Computed values

compound & space group & theory & result \\
\hline
ZnTi(BO3)2 & P21/c & r2SCAN & number of electrons in occupied 3d states per Zn atom 9.9; centre of gravity of the occupied Zn 3d states with respect to the top of the valence band -4.08 eV; number of electrons in occupied 3d states per Ti atom 1.9; centre of gravity of the occupied Ti 3d states with respect to the top of the valence band -3.59 eV; number of electrons in occupied 2p states per B atom 1.0; centre of gravity of the occupied B 2p states with respect to the top of the valence band -4.86 eV \\
CsAcZnO3 & P21/m & r2SCAN & Zn quadrupolar coupling constant C$_{Q}$ (absolute value) 31.1 MHz; highest zero-field quadrupole resonance frequency of the Zn nuclei 8.63 MHz; electric field gradient V$_{zz}$ at Ac 54.6 ×10²¹ V/m²; (V$_{xx}$ − V$_{yy}$)/V$_{zz}$ at the Ac site 0.00 \\